First-principles data

Calculations on MnAg2GeSe4 in I-4, #82 with r²SCAN, with PBEsol+U's ε∞ yield a maximum thickness-extensional electromechanical coupling k_t² of 0.7 %, a maximum piezoelectric voltage constant g33 of 61.6 mV m/N and a maximum energy harvesting figure of merit e31,f²/ε of 1.0 GPa.
With r²SCAN+U, with HSE06's ε∞, we obtain for CrTiSbO6 in P42nm a maximum thickness-extensional electromechanical coupling k_t² of 0.5 %, a maximum piezoelectric voltage constant g33 of 11.6 mV m/N, a maximum energy harvesting figure of merit e31,f²/ε of 2.2 GPa and a maximum thickness-shear mode (TSM) coupling k² of 1.2 %.
With r²SCAN+rVV10, we obtain for NaLi2ErI6 in C2 a maximum thickness-extensional electromechanical coupling k_t² of 0.2 %, a maximum longitudinal piezoelectric strain coefficient of 3.3 pC/N, a piezoelectric coefficient e33 along the direction of its maximum of 0.06 C/m², a maximum effective transverse piezoelectric coefficient e31,f of 0.07 C/m², a maximum piezoelectric voltage constant g33 of 46.9 mV m/N and a maximum energy harvesting figure of merit e31,f²/ε of 0.1 GPa.
Calculations on Ca4MnTe5 in I-4 with r²SCAN+rVV10, with HSE06's ε∞ yield a maximum thickness-extensional electromechanical coupling k_t² of 2.9 %, a maximum piezoelectric voltage constant g33 of 297.2 mV m/N, a maximum energy harvesting figure of merit e31,f²/ε of 1.6 GPa and a maximum thickness-shear mode (TSM) coupling k² of 12.7 %.
With a symmetry test for piezoelectricity, we obtain for Ni2CoP2O8 in P2_1/c, #14 a maximum thickness-extensional electromechanical coupling k_t² of 0.0 %, a maximum longitudinal piezoelectric strain coefficient of 0.0 pC/N, a magnitude of the longitudinal piezoelectric coefficient d33 along c of 0.0 pC/N, a piezoelectric coefficient e33 along the direction of its maximum of 0.00 C/m², a maximum effective transverse piezoelectric coefficient e31,f of 0.00 C/m² and a maximum piezoelectric voltage constant g33 of 0.0 mV m/N.
With r²SCAN+rVV10, we obtain for GaLuO3 in P6_3cm, #185 a maximum thickness-extensional electromechanical coupling k_t² of 0.0 %, a maximum longitudinal piezoelectric strain coefficient of 0.361 pC/N, a piezoelectric coefficient e33 along the direction of its maximum of 0.10 C/m², a maximum effective transverse piezoelectric coefficient e31,f of 0.11 C/m², a maximum piezoelectric voltage constant g33 of 3.5 mV m/N and a maximum energy harvesting figure of merit e31,f²/ε of 0.1 GPa.
With r2SCAN meta-GGA, we obtain for Ca3Si9B36C in R3m, #160 a maximum thickness-extensional electromechanical coupling k_t² of 0.0 %, a maximum longitudinal piezoelectric strain coefficient of 0.0 pC/N, a piezoelectric coefficient e33 along the direction of its maximum of 0.01 C/m², a maximum effective transverse piezoelectric coefficient e31,f of 0.00 C/m², a maximum piezoelectric voltage constant g33 of 0.4 mV m/N and a maximum energy harvesting figure of merit e31,f²/ε of 0.0 GPa.
Calculations on Ga7BN8 in Cm, #8 with r2SCAN meta-GGA yield a maximum thickness-extensional electromechanical coupling k_t² of 0.9 %, a maximum longitudinal piezoelectric strain coefficient of 1.9 pC/N, a piezoelectric coefficient e33 along the direction of its maximum of 0.63 C/m², a maximum effective transverse piezoelectric coefficient e31,f of 0.54 C/m², a maximum piezoelectric voltage constant g33 of 19.4 mV m/N and a maximum energy harvesting figure of merit e31,f²/ε of 3.2 GPa.
Calculations on BiAlB2O6 in R-3, #148 with a symmetry test for piezoelectricity yield a maximum thickness-extensional electromechanical coupling k_t² of 0.0 %, a maximum longitudinal piezoelectric strain coefficient of 0.0 pC/N, a magnitude of the longitudinal piezoelectric coefficient d33 along c of 0.0 pC/N, a piezoelectric coefficient e33 along the direction of its maximum of 0.00 C/m², a maximum effective transverse piezoelectric coefficient e31,f of 0.00 C/m² and a maximum piezoelectric voltage constant g33 of 0.0 mV m/N.
With a symmetry test for piezoelectricity, we obtain for ScAsO3 in Pnma, #62 a maximum thickness-extensional electromechanical coupling k_t² of 0.0 %, a maximum longitudinal piezoelectric strain coefficient of 0.0 pC/N, a magnitude of the longitudinal piezoelectric coefficient d33 along c of 0.0 pC/N, a piezoelectric coefficient e33 along the direction of its maximum of 0.00 C/m², a maximum effective transverse piezoelectric coefficient e31,f of 0.00 C/m² and a maximum piezoelectric voltage constant g33 of 0.0 mV m/N.
Calculations on MnZn3S4 in P3m1, #156 with r²SCAN+rVV10, with HSE06's ε∞ yield a maximum thickness-extensional electromechanical coupling k_t² of 0.4 %, a maximum piezoelectric voltage constant g33 of 37.7 mV m/N, a maximum energy harvesting figure of merit e31,f²/ε of 0.8 GPa and a maximum thickness-shear mode (TSM) coupling k² of 1.2 %.
Calculations on InNb3O9 in P21 with r2SCAN meta-GGA yield a maximum thickness-extensional electromechanical coupling k_t² of 19.5 %, a piezoelectric coefficient e33 along the direction of its maximum of 4.41 C/m², a maximum effective transverse piezoelectric coefficient e31,f of 1.34 C/m², a maximum piezoelectric voltage constant g33 of 67.6 mV m/N, a maximum energy harvesting figure of merit e31,f²/ε of 4.9 GPa and a hydrostatic piezoelectric coefficient dh of 24.03 pC/N.